monoclinic BiCdIn3 [P21/m, monoclinic]; LDA (remark: doubtful); density of states within about 0.2 eV of the Fermi level: 0.435 states/eV per atom
tetragonal Ni2SrP2 [I4/mmm, tetragonal]; SevenNet-l3i5 (machine-learned potential); lowest optical phonon at the zone centre (negative if imaginary): 21.14 cm⁻¹